W2Co5Al3 (R-3m) / r2SCAN / magnetic moment: 0.6 μB/atom
CsNaSn2 (P21/c, #14) / r2SCAN / Debye sound velocity: 1.47 km/s / highest acoustic velocity v_max over all propagation directions: 2.54 km/s / min. single-crystal sound speed (all directions): 1.19 km/s / longitudinal acoustic impedance of the polycrystalline aggregate: 9.9 MRayl / κ_min (Cahill, 300 K): 0.24 W/m·K